DFT results

HSE06 on r2SCAN geometries run on amorphous InGaZnO4 of low density (5.24 g/cm³), Ga atom (bonded to 5 O; 2.58 Å from the defect) at interstitial H (charge +1; as a hydroxyl; nearest metals Ga at 2.5 Å, Ga at 2.6 Å, Zn at 2.6 Å, In at 2.7 Å and Ga at 2.9 Å) (remark: such values missed their lab check; a learned potential made the glass; the sign means little, as η is near 1) finished: C_Q(⁷¹Ga) = -11.1 MHz